Calculated properties

With PBEsol, we obtain for ordered PtSSe0.25Te0.75 (R3m, #160) a mass per unit volume of 7.910 g/cc, an average distance from each atom to its closest neighbor of 2.458 Å, a lattice parameter a of 7.346 Å, a c of 18.47 Å and an average distance from the Pt site to the atoms in its nearest-neighbour shell of 2.485 Å.